Compound & Space group & System & Functional & Remark & Result \\
\hline
YSi2 & P6/mmm & r2SCAN structure & HSE06 + Boltzmann transport with a constant mean free path & the same calculation in r2SCAN missed its lab check; the lattice has imaginary phonons at 295 K in one or more functionals; the mean Hall coefficient's sign depends on the scattering that is assumed & weak-field ordinary Hall coefficient at 295 K with the magnetic field along the a axis -0.021 ×10⁻¹⁰ m³/C; low-field ordinary Hall coeff. (295 K, B ∥ c, n-type negative) 1.03 ×10⁻¹⁰ m³/C; low-field ordinary Hall constant at 295 K, averaged over field directions (positive if hole-like) 0.331 ×10⁻¹⁰ m³/C \\
aqueous conversion of [Ce(C2O4)(H2O)6]⁺ (dodecahedral, doublet, ligand bound by 2 carboxyl O) to [Ce(C2O4)(H2O)7]⁺ (capped square antiprismatic, doublet, ligand bound by 2 carboxyl O) & - & balanced by liquid water; ligand, in any protonation state: oxalate & r2SCAN-D4/SMD//B3LYP-D4 with no outer waters & not checked against measurements; Ce's f orbital was held fixed, which can move it by several kJ/mol & change in standard Gibbs free energy at 25 °C -3.6 kJ mol⁻¹ \\
gaseous [W(OEt)5]2 & - & - & ωB97M-V//PBE0-D3(BJ) & a ground state's spin is unsure & spin multiplicity of the ground state 3 \\
dissociative electron attachment to gas-phase SbCl3(PH3) yielding SbCl2(PH3)⁻ + Cl & - & - & B2GP-PLYP-D3(BJ)//ωB97X-D3(BJ) & not checked against measurements & thermochemical threshold at 0 K 1.43 eV \\